Computed values

AlIn5P4As2 (Pm, no. 6), Te(P) (site 3 of 4), site fraction 1/16 / r²SCAN (remark: doubtful) / substitution energy 0.9 eV
MoTiW2S8 (Pmm2, no. 25) / HSE / calculated E_gap 0.0 eV
MoTa3 (I4/mmm, no. 139), (100)-oriented surface, slab thickness = 9.2 Å / r²SCAN / electronic density of states near the Fermi level (within about 0.2 eV) 1.030 states/eV per atom
Cu2Nb (P6/mmm, no. 191), (11-20)-oriented surface, slab thickness = 4.2 Å / HSE / calculated E_gap 0.0 eV
Sn3Au2 (R-3c, no. 167), (10-11)-oriented surface, slab thickness = 11.7 Å / r2SCAN-L / electron work function 4.4 eV
GaRh2YSi (P4/nmm, no. 129), (100)-oriented surface, slab thickness = 6.1 Å / r²SCAN / surface formation energy 1.6 J/m²
Ni8Co4Y (C2/m, no. 12) / PBEsol+DMFT / largest paramagnetic-state d-shell local moment at long times 0.920 Bohr magnetons / largest unscreened (instantaneous) d-shell local moment 1.618 Bohr magnetons
ZnBeGe2As4 (I-4, no. 82), (100)-oriented surface, slab thickness = 11.0 Å / PET-MAD-S 1.6+D3(BJ) (machine-learned potential) / surface formation energy 1.3 J/m²
Ti4Sr4O11 (Pmm2, no. 25), neutral V(O) (site 5 of 5), supercell of 38 atoms / GGA-PBEsol / mean outward NN displacement Δr around the defect 0.069 angstrom / greatest distance moved by any host atom 0.276 angstrom
NiTi2 (Fd-3m, no. 227), Ag(Ni), site fraction 1/8 / r²SCAN / electronic density of states near the Fermi level (within about 0.4 eV) 1.201 states/eV per atom
BiPd2La2 (P4/mbm, no. 127), neutral Bi(Pd), supercell of 30 atoms / r2SCAN+SOC / electronic density of states near the Fermi level (within about 0.4 eV) 0.542 states/eV per atom
ordered WGe0.5Si1.5 (P21/m, no. 11), As(Ge), site fraction 1/4 / HSE (remark: doubtful: it includes the strain energy of another functional's geometry) / substitution energy 0.6 eV